{"formula": "reaction Ru(dmbd)(CO)3* → Ru(dmbd)(CO)2* + CO* on Ru(10-15)", "case": "dmbd: 2,3-dimethylbutadiene", "xc": "RPBE//rev-vdW-DF2", "remark": "this method puts whole depositions too far uphill; a bond is so stretched that an adsorbate may be little more than its pieces", "reaction energy (each species adsorbed separately) [eV]": -1.50}